Simulation summary

Within HSE06 on r²SCAN geometries, an O atom (bonded to 1 Ga and 2 Zn; 3.48 Å from the defect) at an O vacancy with one H 4.0 Å away (charge -1; as H on metal; the missing O was bonded to 2 Ga and 2 Zn; the metals nearest to the vacant site are Ga at 1.3 Å, Zn at 1.8 Å, Zn at 2.1 Å, Zn at 3.2 Å and Zn at 3.4 Å) in amorphous Ga-Zn oxide (Ga:Zn = 1:1) (remark: such values missed their lab check; a learned potential made the glass; metals trap two of the electrons) is found to have a ¹⁷O quadrupole coupling constant (C_Q) of 4.43 MHz.

Si_Al-Ti_Al in w-aluminum nitride (charge +1, spin 1/2, about C1 symmetry, nucleus: N with 3 Al at 1.87 to 1.88 Å and 1 Ti at 2.06 Å, 2.06 Å from the atom with the most spin) was studied in r²SCAN on HSE06 geometries, where its ¹⁴N NQCC equals 0.40 MHz and its atomic spin population (Voronoi partitioning) equals 0.029 electrons.